CSc<sub>3</sub>Si (space group P4/mbm, no. 127) was studied in r2SCAN meta-GGA, where its atomic volume equals 17 Å^3/atom.

Within r2SCAN meta-GGA, GeSnV<sub>6</sub> (space group Pm-3, no. 200) is found to have an electric field gradient V<sub>zz</sub> at Ge of -0.34 ×10²¹ V/m², a (V<sub>xx</sub> − V<sub>yy</sub>)/V<sub>zz</sub> at the Ge site of 0.35, a Ge NQCC (absolute value) of 1.59 MHz and a highest NQR transition frequency for Ge of 0.262 MHz.

Within r2SCAN meta-GGA, Hf2IrPd (space group Cmcm) is found to have an average Hf Bader charge of 1.73 e, an average Ir Bader charge of -2.17 e and an average Pd Bader charge of -1.30 e.

Cl<sub>2</sub>LaNpO<sub>2</sub> (space group P4mm, no. 99) was studied in r2SCAN meta-GGA, where its average electron effective mass equals 5.50 m0.

Within r2SCAN meta-GGA, quaternary Heusler AlCoMnNi is found to have a bare intraband plasma frequency ħω_p of 5.53 eV, a lowest plasmon excitation energy of 16.40 eV, a solar absorptivity of the opaque material of 48 %, a luminous transmittance T<sub>lum</sub> for a 10 nm thin film of 22 % and an avg. Im ε<sub>inter</sub> for λ from 800 to 2500 nm of 6.1.

Within r2SCAN+rVV10, AgHoRaS<sub>3</sub> (space group C2/m, no. 12) is found to have a nearest-neighbour bond length d(Ag–S) of 2.60 Å, a nearest-neighbour bond length d(Ho–S) of 2.73 Å and a nearest-neighbour bond length d(Ra–S) of 3.11 Å.

C<sub>14</sub>H<sub>17</sub>NO<sub>2</sub> (space group P2<sub>1</sub>, no. 4) was studied in r2SCAN+rVV10, where its avg. Bader vol. (C) equals 8.9 Å3, its avg. Bader vol. (H) equals 6.3 Å3, its avg. Bader vol. (O) equals 16.5 Å3 and its avg. Bader vol. (N) equals 11.0 Å3.

Within r2SCAN meta-GGA, CaMg<sub>2</sub>Pd<sub>4</sub>Sn (space group R-3m, no. 166) is found to have a lightness in the CIE L*a*b* color space of 77, a CIELAB a* of 2, a b* coordinate in CIELAB colour space of 8 and a C* (CIELAB color) of 8.

LiCeBrCl4 (space group C2/m) was studied in r2SCAN+rVV10, where its energy separation ΔE to the next valence band equals 0.48 eV.

Within r2SCAN meta-GGA, In<sub>2</sub>La<sub>3</sub>Zn (space group P-3m1, no. 164) is found to have a nearest-neighbour bond length d(La–In) of 3.31 Å and a nearest-neighbour bond length d(La–Zn) of 3.33 Å.

Within r2SCAN+rVV10, C<sub>6</sub>H<sub>8</sub>CdN<sub>6</sub>O<sub>6</sub> (space group P2<sub>1</sub>/c, no. 14) is found to have an avg. Bader vol. (Cd) of 15.6 Å3, an avg. Bader vol. (C) of 6.9 Å3, an avg. Bader vol. (O) of 16.6 Å3, an avg. Bader vol. (N) of 14.5 Å3 and an avg. Bader vol. (H) of 2.9 Å3.

CeO<sub>8</sub>PaV<sub>2</sub> (space group C2, no. 5) was studied in r2SCAN+U shifted to the HSE06 gap, where its zero-frequency electronic refractive index equals 2.61, its high-frequency relative permittivity equals 6.81, its optical constant n at 589 nm equals 2.44, its Δn(λ → ∞) equals 0.133, its birefringence at 589 nm equals 0.732 and its direct-transition absorption onset at α = 1 × 10⁴ cm⁻¹ equals 1.52 eV.